Simulation summary

With r²SCAN, we obtain for the barium lanthanum rhenium nitride BaLaRe2N6 in P4/mmm a magnetic moment of 0.0 Bohr magnetons per atom.

Calculations on the (210) surface of HfTi2Mo in F-43m with PBEsol yield a γ_surf of 2.0 J/m^2.